Computed values

| Compound | Space group | Theory | Formation energy from the elements [eV/atom] |
|---|---|---|---|
| Ba2PtO | P63/mmc | DFT (r2SCAN) | -1.66 |